First-principles data

We ran r2SCAN+D4 on monoclinic BiAsO3 (space group Cc, No. 9) and found that its density is 7.05 g/cm³.

When tetragonal Al2Ru3Mo5(111) surface (space group P4/mmm, No. 123) is calculated with r2SCAN meta-GGA, the surface energy is 2.79 J/m².

We ran r2SCAN+rVV10 on tetragonal SnIn2CdP4(103) surface (space group I-42m, No. 121) and found that its surface energy is 0.87 J/m².

When monoclinic Nb4EuSr2O8Te (space group P2_1/m, No. 11) is calculated with r2SCAN meta-GGA (remark: the magnetic order is undecided), the net magnetic moment is 0.44 μB per atom.

When cubic Hf4C3N (space group Pm-3m, No. 221) is calculated with r2SCAN meta-GGA, the volume is 12.3 Å³ per atom.

We ran ensemble Monte Carlo (on r2SCAN's valleys corrected by HSE06, with an input set by hand) on monoclinic AlInSe3 (space group Cm, No. 8) (bands: hse06, direction: fastest, kelvin: 300, field: 100, length: 50, height: 0.8) (remark: with an input chosen by hand) and found that its maximum drift velocity of electrons is 1.54 10⁷ cm/s, its field at which electrons reach 90% of their maximum velocity is 38 kV/cm, its field at the electrons' peak velocity is 51 kV/cm, its fall of the electrons' velocity between the field of its maximum and twice that field is 30 %, its drift velocity of electrons at 100 kV/cm is 1.09 10⁷ cm/s and its mean energy of electrons at 100 kV/cm is 0.621 eV.

We ran Boltzmann equation in PET-MAD, on a structure that the potential relaxed and DFT didn't on cubic TaAg3Te4 (space group P-43m, No. 215) (temperature: 300) and found that its share of the lattice thermal conductivity that is tunnelling between modes at 300 K by the Boltzmann equation in a learned potential is 10.46 %, its share of the heat-carrying phonons' scattering that is by four-phonon collisions at 300 K by the Boltzmann equation in a learned potential is 44.9 %, its free path beyond which half of the heat is carried at 300 K by the Boltzmann equation in a learned potential is 21.2 nm, its lattice thermal conductivity along a at 300 K by the Boltzmann equation in a learned potential is 0.70 W/(m K), its lattice thermal conductivity along b at 300 K by the Boltzmann equation in a learned potential is 0.70 W/(m K) and its lattice thermal conductivity along c at 300 K by the Boltzmann equation in a learned potential is 0.70 W/(m K).

We ran r2SCAN+rVV10 on orthorhombic BiPbK(102) surface (space group Pnma, No. 62) (remark: may be polar) and found that its surface energy is 0.33 J/m².

When monoclinic GaAg2Rb2CsS4 (space group P2_1/c, No. 14) is calculated with r2SCAN+rVV10, the shear modulus is 7 GPa and the Young's modulus is 19 GPa.

We ran r2SCAN meta-GGA on orthorhombic Lu2CaO4 (space group Pnma, No. 62) (gap: own, wavelength: 589, thickness: 500) and found that its theoretical height of the onset of absorption above the band gap is 0.64 eV, its theoretical Kane energy of the transition across the least direct gap is 0.00 eV, its refractive index at 589 nm is 2.08 and its birefringence at 589 nm is 0.050.

When rhombohedral Ni4SiTe2 (space group R-3m, No. 166) is calculated with r2SCAN meta-GGA, the net magnetic moment is 0.00 μB per atom.

We ran Boltzmann equation in r2SCAN on BaLa2Th(BO3)4 (space group P-1) (temperature: 300) and found that its mean lattice thermal conductivity at 300 K by the Boltzmann equation in r2SCAN is 2.05 W/(m K), its lattice thermal conductivity in its worst direction at 300 K by the Boltzmann equation in r2SCAN is 1.87 W/(m K), its ratio of the best direction's lattice thermal conductivity to the worst's at 300 K by the Boltzmann equation in r2SCAN is 1.21, its mean width of the phonons, as a share of their frequency, in r2SCAN at 300 K is 2.9 % and its share of the lattice thermal conductivity that is tunnelling between modes at 300 K by the Boltzmann equation in r2SCAN is 21.02 %.

When orthorhombic Ta2BaSe4 (space group Pbcm, No. 57) (temperature: 600, bands: hse06, carriers: holes, doping: 19) is calculated with perturbation theory (r2SCAN), the electronic permittivity, as AMSET was given it is 11.9.

We ran r2SCAN+rVV10 on monoclinic Ir2RuNi2 (space group C2/m, No. 12) and found that its density is 15.96 g/cm³, its energy above competing phases is 63 meV/atom, its cohesive energy is 6.31 eV/atom and its states at Fermi level is 1.12 per eV per atom.

We ran r2SCAN meta-GGA on hexagonal Sn3Ga2Dy3 (space group P-62m, No. 189) and found that its volume is 24.4 Å³ per atom.

When monoclinic Ti2HfGeO8 (space group C2, No. 5) is calculated with r2SCAN meta-GGA, the shear modulus is 64 GPa and the Young's modulus is 173 GPa.

When monoclinic CuPbGe2O6 (space group P2_1/c, No. 14) (temperature: 300) is calculated with Boltzmann equation in r2SCAN+U (remark: without scattering by spins), the mean lattice thermal conductivity in r2SCAN+U at 300 K is 1.88 W/(m K), the lattice thermal conductivity in its worst direction at 300 K by the Boltzmann equation in r2SCAN+U is 1.42 W/(m K) and the ratio of the best direction's lattice thermal conductivity to the worst's at 300 K by the Boltzmann equation in r2SCAN+U is 1.69.

We ran r2SCAN+rVV10 on TaC (space group P63/mmc) and found that its width of the hyperbolic range of photon energy is 0.00 eV, its chroma C* is 19, its lightness L* is 78, its redness a* is 2, its yellowness b* is 19 and its least plasma energy over polarisations is 4.04 eV.

When pyrite-type nickel diselenide is calculated with HSE06 hybrid DFT, the theoretical band gap is 1.60 eV.

We ran HSE06 hybrid DFT on Al2CO (space group Pna21) and found that its theoretical band gap is 3.93 eV.

Experimentally, GeP (tetragonal high-pressure phase (distorted NaCl), quenched, I4mm) has a density of 4.9 g/cm³ (X-ray density). We ran r2SCAN meta-GGA on rhombohedral germanium phosphide (space group R-3m, No. 166) and found that its density is 3.79 g/cm³ and its cohesive energy is 3.64 eV/atom.

When cubic SrB3C3 (space group Pm-3n, No. 223) is calculated with r2SCAN meta-GGA, the resistivity at 300 K of a square wire 8 nm wide in r2SCAN is 62.6 μΩ cm.

We ran r2SCAN meta-GGA on tetragonal Zn2CaGe2 (space group I4/mmm, No. 139) and found that its density is 5.47 g/cm³, its cohesive energy is 2.93 eV/atom and its states at Fermi level is 0.206 per eV per atom.

We ran r2SCAN meta-GGA on the (10-11) surface of BeGa2ThN4 (space group P3121) (remark: may be polar) and found that its surface energy is 1.65 J/m².